At the ωB97M-V/SMD//B3LYP-D4 level, Si-C bond breaking by F⁻ in the water-solvated Si(OH)F2-CH3 cluster model of a low-dielectric-constant organosilicate (3 further explicit waters, etchant at 1 mol/L, associative path) (remark: this method missed its lab check; the change with temperature is unreliable) shows a largest free energy barrier at 80 °C measured from the reactants or any preceding minimum of 163.8 kJ mol⁻¹ and a log10 of the per-bond transition state theory rate in s⁻¹ at 80 °C in 1 M etchant of -11.4.

According to ωB97M-V/SMD//B3LYP-D4, the oxidation of the Si–H bond in the SiGe cluster model Si(GeH3)2(SiH3)–H by HO2⁻ in water (3 further explicit waters, etchant at 1 mol/L, multistep oxidation) (remark: this method missed its lab check; the change with temperature is unreliable; probably too high, as this functional overestimates saddles with a long O-O bond) has a largest free energy barrier at 80 °C measured from the reactants or any preceding minimum of 105.7 kJ mol⁻¹ and a log10 of the per-bond transition state theory rate in s⁻¹ at 80 °C in 1 M etchant of -2.8.

According to ωB97M-V/SMD//B3LYP-D4, the aqueous cleavage of the Si-N bond of Si(NH2)2F-NHSiH3 (a cluster model of silicon nitride) by OH⁻ (4 further explicit waters, etchant at 1 mol/L, associative path) (remark: this method missed its lab check; the change with temperature is unreliable; ωB97M-V's Si-N barriers are far below those from measured etch rates) has a largest free energy barrier at 80 °C measured from the reactants or any preceding minimum of 63.2 kJ mol⁻¹ and a log10 of the per-bond transition state theory rate in s⁻¹ at 80 °C in 1 M etchant of 3.5.

At the ωB97M-V/SMD//B3LYP-D4 level, the aqueous oxidation of the Si-Si bond of Si(OH)3-SiH3 (a cluster model of silicon) by Br2 (3 further explicit waters, etchant at 1 mol/L, one-step oxidation) (remark: this method missed its lab check; the change with temperature is unreliable) shows a largest free energy barrier at 80 °C measured from the reactants or any preceding minimum of 93.6 kJ mol⁻¹ and a log10 of the per-bond transition state theory rate in s⁻¹ at 80 °C in 1 M etchant of -1.0.

According to ωB97M-V/SMD//B3LYP-D4, the reaction of Ge(SiH3)(OH)2–SiH3 (model compound for SiGe) with HF and the H3O⁺ ion that cleaves the Ge–Si linkage in water (3 further explicit waters, etchant at 1 mol/L, its parts already together, associative path) (remark: this method missed its lab check; the change with temperature is unreliable; ωB97M-V's barriers for Ge and SiGe are far above those from measured etch rates) has a largest free energy barrier at 80 °C measured from the reactants or any preceding minimum of 169.5 kJ mol⁻¹ and a per-bond log10 TST rate (rate in s⁻¹) for 1 M preassociated etchant at T = 80 °C of -12.2.

According to ωB97M-V/SMD//B3LYP-D4, the aqueous cleavage of the Si-O bond of Si(CH3)3-OSi(OH)3 (a cluster model of a silylated oxide or low-k film) by acid hydrolysis with H3O⁺ (3 further explicit waters, etchant at 1 mol/L, direct path with no adduct) (remark: this method missed its lab check; the change with temperature is unreliable; probably too high, as the hydronium must stay beside the bond) has a largest free energy barrier at 80 °C measured from the reactants or any preceding minimum of 103.6 kJ mol⁻¹, a log10 of the per-bond transition state theory rate in s⁻¹ at 80 °C in 1 M etchant of -2.5, a largest free energy barrier at 160 °C measured from the reactants or any preceding minimum of 118.4 kJ mol⁻¹ and a log10 of the per-bond transition state theory rate in s⁻¹ at 160 °C in 1 M etchant of -1.3.

At the ωB97M-V/SMD//B3LYP-D4 level, the reaction in which water breaks the Si-Br bond of aqueous SiH3-Br (3 further explicit waters, in pure water, associative path) (remark: this method missed its lab check; the change with temperature is unreliable; rough, as its top isn't a saddle) shows a largest free energy barrier at 80 °C measured from the reactants or any preceding minimum of 27.2 kJ mol⁻¹, a lg(k/s⁻¹) per bond from Eyring theory in pure H2O at 80 °C of 8.8, a largest free energy barrier at 160 °C measured from the reactants or any preceding minimum of 35.7 kJ mol⁻¹ and a lg(k/s⁻¹) per bond from Eyring theory in pure H2O at 160 °C of 8.6.

According to ωB97M-V/SMD//B3LYP-D4, the aqueous cleavage of the Si-O bond of Si(OSiH3)F2-OSiH3 (a cluster model of SiO2) by water (helped by NH3) (3 further explicit waters, etchant at 1 mol/L, associative path) (remark: this method missed its lab check; the change with temperature is unreliable) has a largest free energy barrier at 80 °C measured from the reactants or any preceding minimum of 59.5 kJ mol⁻¹ and a log10 of the per-bond transition state theory rate in s⁻¹ at 80 °C in 1 M etchant of 4.1.

According to ωB97M-V/SMD//B3LYP-D4, the aqueous cleavage of the Si-P bond of SiH2(OH)-PH2 (a cluster model of phosphorus-doped silicon) by HF2⁻ (3 further explicit waters, etchant at 1 mol/L, associative path) (remark: this method missed its lab check; the change with temperature is unreliable; rough, as its top isn't a saddle) has a largest free energy barrier at 80 °C measured from the reactants or any preceding minimum of 59.1 kJ mol⁻¹ and a log10 of the per-bond transition state theory rate in s⁻¹ at 80 °C in 1 M etchant of 4.1.

At the ωB97M-V/SMD//B3LYP-D4 level, the aqueous cleavage of the Ge-O bond of Ge(GeH3)3-OH (a cluster model of germanium) by HF with H3O⁺ (3 further explicit waters, etchant at 1 mol/L, its parts already together, associative path) (remark: this method missed its lab check; the change with temperature is unreliable) shows a largest free energy barrier at 80 °C measured from the reactants or any preceding minimum of 20.3 kJ mol⁻¹ and a per-bond log10 TST rate (rate in s⁻¹) for 1 M preassociated etchant at T = 80 °C of 9.9.

According to ωB97M-V/SMD//B3LYP-D4, the aqueous cleavage of the Sn-O bond of Sn(CH3)(OH)2-OSn(OH)2CH3 (a cluster model of a tin-oxo resist) by H2SO4 (3 further explicit waters, etchant at 1 mol/L, its parts already together, a path on which the metal first binds the new group) (remark: this method missed its lab check; the change with temperature is unreliable; the metal has fewer neighbors than in many solids, so may react far more easily than its film; the metal may hold too few waters; ωB97M-V's barriers on metals are below measured ones; forms with a further bridge, which can be much lower, were left out) has a largest free energy barrier at 80 °C measured from the reactants or any preceding minimum of 31.7 kJ mol⁻¹, a per-bond log10 TST rate (rate in s⁻¹) for 1 M preassociated etchant at T = 80 °C of 8.2, a largest free energy barrier at 160 °C measured from the reactants or any preceding minimum of 33.4 kJ mol⁻¹ and a per-bond log10 TST rate (rate in s⁻¹) for 1 M preassociated etchant at T = 160 °C of 8.9.

At the ωB97M-V/SMD//B3LYP-D4 level, Ge-Ge bond cleavage by HF in the germanium cluster model Ge(GeH3)2(OH)-GeH3 in water (3 further explicit waters, etchant at 1 mol/L, direct path with no adduct) (remark: this method missed its lab check; the change with temperature is unreliable; ωB97M-V's barriers for Ge and SiGe are far above those from measured etch rates) shows a largest free energy barrier at 80 °C measured from the reactants or any preceding minimum of 146.0 kJ mol⁻¹ and a log10 of the per-bond transition state theory rate in s⁻¹ at 80 °C in 1 M etchant of -8.7.

At the ωB97M-V/SMD//B3LYP-D4 level, the aqueous cleavage of the Si-N bond of Si(NH2)-NH at a corner of the cage Si4(NH)6, whose other corners bear H (a cluster model of silicon nitride) by water (helped by H3PO4) (3 further explicit waters, etchant at 1 mol/L, associative path) (remark: this method missed its lab check; the change with temperature is unreliable; ωB97M-V's Si-N barriers are far below those from measured etch rates) shows a largest free energy barrier at 80 °C measured from the reactants or any preceding minimum of 22.4 kJ mol⁻¹, a log10 of the per-bond transition state theory rate in s⁻¹ at 80 °C in 1 M etchant of 9.6, a largest free energy barrier at 160 °C measured from the reactants or any preceding minimum of 39.3 kJ mol⁻¹ and a log10 of the per-bond transition state theory rate in s⁻¹ at 160 °C in 1 M etchant of 8.2.

According to ωB97M-V/SMD//B3LYP-D4, the Ge-Ge bond oxidation by aqueous H2O2 in wet etching of germanium (modeled as a GeH(GeH3)2-GeH3 cluster) (3 further explicit waters, etchant at 1 mol/L, one-step oxidation) (remark: this method missed its lab check; the change with temperature is unreliable; B3LYP-D4 and ωB97M-V disagree, so the saddle may be misplaced; probably too high, as this functional overestimates saddles with a long O-O bond; ωB97M-V's barriers for Ge and SiGe are far above those from measured etch rates) has a largest free energy barrier at 80 °C measured from the reactants or any preceding minimum of 188.7 kJ mol⁻¹ and a log10 of the per-bond transition state theory rate in s⁻¹ at 80 °C in 1 M etchant of -15.0.

According to ωB97M-V/SMD//B3LYP-D4, the breaking of the Sn-O bond in a cluster model of SnO2, Sn(OH)3-OSn(OH)3, on reaction with H3PO4 in the aqueous phase (3 further explicit waters, etchant at 1 mol/L, a path on which the metal first binds the new group) (remark: this method missed its lab check; the change with temperature is unreliable; rough, as its top isn't a saddle; the metal has fewer neighbors than in many solids, so may react far more easily than its film; the metal may hold too few waters; ωB97M-V's barriers on metals are below measured ones; forms with a further bridge, which can be much lower, were left out) has a largest free energy barrier at 80 °C measured from the reactants or any preceding minimum of 50.0 kJ mol⁻¹, a log10 of the per-bond transition state theory rate in s⁻¹ at 80 °C in 1 M etchant of 5.5, a largest free energy barrier at 160 °C measured from the reactants or any preceding minimum of 51.5 kJ mol⁻¹ and a log10 of the per-bond transition state theory rate in s⁻¹ at 160 °C in 1 M etchant of 6.7.

At the ωB97M-V/SMD//B3LYP-D4 level, the aqueous cleavage of the Si-O bond of Si(OH)2-O in the ring Si(OH)2O(Si(OH)2O) (a cluster model of strained SiO2) by HF (3 further explicit waters, etchant at 1 mol/L, associative path) (remark: this method missed its lab check; the change with temperature is unreliable) shows a largest free energy barrier at 80 °C measured from the reactants or any preceding minimum of 36.0 kJ mol⁻¹ and a log10 of the per-bond transition state theory rate in s⁻¹ at 80 °C in 1 M etchant of 7.5.

According to ωB97M-V/SMD//B3LYP-D4, the breaking of the In-N bond in a cluster model of InN, In(OH)2(H2O)-NH2, on reaction with OH⁻ in the aqueous phase (3 further explicit waters, etchant at 1 mol/L, hydrolysis) (remark: this method missed its lab check; the change with temperature is unreliable; the metal has fewer neighbors than in many solids, so may react far more easily than its film; the metal may hold too few waters; ωB97M-V's barriers on metals are below measured ones) has a largest free energy barrier at 80 °C measured from the reactants or any preceding minimum of 27.4 kJ mol⁻¹ and a log10 of the per-bond transition state theory rate in s⁻¹ at 80 °C in 1 M etchant of 8.8.

At the ωB97M-V/SMD//B3LYP-D4 level, Ga(OH)2(H2O)–AsH2 + H3O⁺(aq) (Ga–As acid hydrolysis, GaAs cluster model) (3 further explicit waters, etchant at 1 mol/L, hydrolysis) (remark: this method missed its lab check; the change with temperature is unreliable; the metal has fewer neighbors than in many solids, so may react far more easily than its film; the metal may hold too few waters; ωB97M-V's barriers on metals are below measured ones) shows a largest free energy barrier at 80 °C measured from the reactants or any preceding minimum of 74.6 kJ mol⁻¹, a log10 of the per-bond transition state theory rate in s⁻¹ at 80 °C in 1 M etchant of 1.8, a largest free energy barrier at 160 °C measured from the reactants or any preceding minimum of 92.3 kJ mol⁻¹ and a log10 of the per-bond transition state theory rate in s⁻¹ at 160 °C in 1 M etchant of 1.8.

According to ωB97M-V/SMD//B3LYP-D4, aqueous Si–Si hydrolysis of the silicon model cluster Si(OH)3–SiH2OH (3 further explicit waters, in pure water, associative path) (remark: this method missed its lab check; the change with temperature is unreliable) has a largest free energy barrier at 80 °C measured from the reactants or any preceding minimum of 117.3 kJ mol⁻¹, a lg(k/s⁻¹) per bond from Eyring theory in pure H2O at 80 °C of -4.5, a largest free energy barrier at 160 °C measured from the reactants or any preceding minimum of 133.2 kJ mol⁻¹ and a lg(k/s⁻¹) per bond from Eyring theory in pure H2O at 160 °C of -3.1.

According to ωB97M-V/SMD//B3LYP-D4, the aqueous oxidation of the Si-B bond of SiH2(OH)-BH3⁻ (a cluster model of boron-doped silicon) by peracetic acid (3 further explicit waters, etchant at 1 mol/L, one-step oxidation) (remark: this method missed its lab check; the change with temperature is unreliable) has a largest free energy barrier at 80 °C measured from the reactants or any preceding minimum of 116.9 kJ mol⁻¹ and a log10 of the per-bond transition state theory rate in s⁻¹ at 80 °C in 1 M etchant of -4.4.

According to ωB97M-V/SMD//B3LYP-D4, the aqueous oxidation of the Si-Ge bond of SiHF2-GeH3 (a cluster model of SiGe) by peracetic acid (3 further explicit waters, etchant at 1 mol/L, multistep oxidation) (remark: this method missed its lab check; the change with temperature is unreliable; ωB97M-V's barriers for Ge and SiGe are far above those from measured etch rates) has a largest free energy barrier at 80 °C measured from the reactants or any preceding minimum of 59.1 kJ mol⁻¹ and a log10 of the per-bond transition state theory rate in s⁻¹ at 80 °C in 1 M etchant of 4.1.

At the ωB97M-V/SMD//B3LYP-D4 level, the oxidation of the In–As bond in the InAs cluster model In(OH)2(H2O)-AsH2 by HO2⁻ in water (3 further explicit waters, etchant at 1 mol/L, multistep oxidation) (remark: this method missed its lab check; the change with temperature is unreliable; probably too high, as this functional overestimates saddles with a long O-O bond; the metal has fewer neighbors than in many solids, so may react far more easily than its film; the metal may hold too few waters; ωB97M-V's barriers on metals are below measured ones) shows a largest free energy barrier at 80 °C measured from the reactants or any preceding minimum of 114.0 kJ mol⁻¹ and a log10 of the per-bond transition state theory rate in s⁻¹ at 80 °C in 1 M etchant of -4.0.

At the ωB97M-V/SMD//B3LYP-D4 level, the aqueous cleavage of the Sn-O bond of Sn(OH)3-OSn(OH)3 (a cluster model of SnO2) by HF2⁻ (3 further explicit waters, etchant at 1 mol/L, a path on which the metal first binds the new group) (remark: this method missed its lab check; the change with temperature is unreliable; the metal has fewer neighbors than in many solids, so may react far more easily than its film; the metal may hold too few waters; ωB97M-V's barriers on metals are below measured ones; forms with a further bridge, which can be much lower, were left out) shows a largest free energy barrier at 80 °C measured from the reactants or any preceding minimum of 43.6 kJ mol⁻¹ and a log10 of the per-bond transition state theory rate in s⁻¹ at 80 °C in 1 M etchant of 6.4.

According to ωB97M-V/SMD//B3LYP-D4, the aqueous cleavage of the Ge-H bond of GeH(GeH3)2-H (a cluster model of germanium) by water (helped by NH3) (3 further explicit waters, etchant at 1 mol/L, direct path with no adduct) (remark: this method missed its lab check; the change with temperature is unreliable; ωB97M-V's barriers for Ge and SiGe are far above those from measured etch rates) has a largest free energy barrier at 80 °C measured from the reactants or any preceding minimum of 158.8 kJ mol⁻¹ and a log10 of the per-bond transition state theory rate in s⁻¹ at 80 °C in 1 M etchant of -10.6.

At the ωB97M-V/SMD//B3LYP-D4 level, the aqueous cleavage of the Si-C bond of Si(OH)3-CH2OH (a cluster model of a low-k film, as made or after a plasma) by acid hydrolysis with H3O⁺ (3 further explicit waters, etchant at 1 mol/L, dissociative path) (remark: this method missed its lab check; the change with temperature is unreliable; probably too high, as the hydronium must stay beside the bond) shows a largest free energy barrier at 80 °C measured from the reactants or any preceding minimum of 197.9 kJ mol⁻¹, a log10 of the per-bond transition state theory rate in s⁻¹ at 80 °C in 1 M etchant of -16.4, a largest free energy barrier at 160 °C measured from the reactants or any preceding minimum of 213.9 kJ mol⁻¹ and a log10 of the per-bond transition state theory rate in s⁻¹ at 160 °C in 1 M etchant of -12.8.

According to ωB97M-V/SMD//B3LYP-D4, aqueous Si–Si bond cleavage in Si(SiH3)(OH)2-SiH3 (a cluster model of silicon) by H2O with the assistance of NH3 (3 further explicit waters, etchant at 1 mol/L, associative path) (remark: this method missed its lab check; the change with temperature is unreliable) has a largest free energy barrier at 80 °C measured from the reactants or any preceding minimum of 63.3 kJ mol⁻¹ and a log10 of the per-bond transition state theory rate in s⁻¹ at 80 °C in 1 M etchant of 3.5.

According to ωB97M-V/SMD//B3LYP-D4, silicon–carbon bond scission by the OH⁻ ion in water for SiC or SiCO modeled as the cluster Si(OH)3-CH2SiH3 (no further explicit waters, etchant at 1 mol/L, associative path) (remark: this method missed its lab check; the change with temperature is unreliable; with so few waters the separated reactants lie too high, so the etchant seems too reactive) has a largest free energy barrier at 80 °C measured from the reactants or any preceding minimum of 83.8 kJ mol⁻¹ and a log10 of the per-bond transition state theory rate in s⁻¹ at 80 °C in 1 M etchant of 0.5.

According to ωB97M-V/SMD//B3LYP-D4, the reaction of GeCl3–OGeH3 (model compound for GeO2) with HF and the H3O⁺ ion that cleaves the Ge–O linkage in water (3 further explicit waters, etchant at 1 mol/L, its parts already together, associative path) (remark: this method missed its lab check; the change with temperature is unreliable) has a largest free energy barrier at 80 °C measured from the reactants or any preceding minimum of 58.9 kJ mol⁻¹ and a per-bond log10 TST rate (rate in s⁻¹) for 1 M preassociated etchant at T = 80 °C of 4.2.

According to ωB97M-V/SMD//B3LYP-D4, the aqueous cleavage of the Zr-N bond of Zr(OH)3-NHZr(OH)3 (a cluster model of the oxidised surface of a nitride of Zr) by HF with H3O⁺ (3 further explicit waters, etchant at 1 mol/L, its parts already together, a path on which the metal first binds the new group) (remark: this method missed its lab check; the change with temperature is unreliable; rough, as its top isn't a saddle; the metal has fewer neighbors than in many solids, so may react far more easily than its film; the metal may hold too few waters; ωB97M-V's barriers on metals are below measured ones; forms with a further bridge, which can be much lower, were left out) has a largest free energy barrier at 80 °C measured from the reactants or any preceding minimum of 58.0 kJ mol⁻¹ and a per-bond log10 TST rate (rate in s⁻¹) for 1 M preassociated etchant at T = 80 °C of 4.3.

At the ωB97M-V/SMD//B3LYP-D4 level, the reaction in which OH⁻ cleaves the Hf–N bond of Hf(OH)3-NHHf(OH)3, a model fragment of an oxidised hafnium nitride surface, in an aqueous medium (3 further explicit waters, etchant at 1 mol/L, hydrolysis) (remark: this method missed its lab check; the change with temperature is unreliable; the metal has fewer neighbors than in many solids, so may react far more easily than its film; the metal may hold too few waters; ωB97M-V's barriers on metals are below measured ones; forms with a further bridge, which can be much lower, were left out) shows a largest free energy barrier at 80 °C measured from the reactants or any preceding minimum of 47.2 kJ mol⁻¹ and a log10 of the per-bond transition state theory rate in s⁻¹ at 80 °C in 1 M etchant of 5.9.

According to ωB97M-V/SMD//B3LYP-D4, the aqueous cleavage of the Si-Si bond of Si(SiH3)(PH2)(OH)-SiH3 (a cluster model of silicon with phosphorus) by OH⁻ (3 further explicit waters, etchant at 1 mol/L, associative path) (remark: this method missed its lab check; the change with temperature is unreliable) has a largest free energy barrier at 80 °C measured from the reactants or any preceding minimum of 60.7 kJ mol⁻¹ and a log10 of the per-bond transition state theory rate in s⁻¹ at 80 °C in 1 M etchant of 3.9.

According to ωB97M-V/SMD//B3LYP-D4, Si-O bond breaking by H2O, with assistance from H3PO4, in the water-solvated Si(OSiH3)2(OCH3)-OSiH3 cluster model of SiO2 (3 further explicit waters, etchant at 1 mol/L, associative path) (remark: this method missed its lab check; the change with temperature is unreliable) has a largest free energy barrier at 80 °C measured from the reactants or any preceding minimum of 117.2 kJ mol⁻¹, a log10 of the per-bond transition state theory rate in s⁻¹ at 80 °C in 1 M etchant of -4.5, a largest free energy barrier at 160 °C measured from the reactants or any preceding minimum of 135.9 kJ mol⁻¹ and a log10 of the per-bond transition state theory rate in s⁻¹ at 160 °C in 1 M etchant of -3.4.